crystal, system, method, remark, shortest bond from adsorbate O to surface Ta [Å]
"atomic O adsorbed on bare θ-TaN(0001), ending in Ta", coverage 1.12 per nm², r²SCAN+rVV10, "the surface is metastable, as it has a lower form", 2.03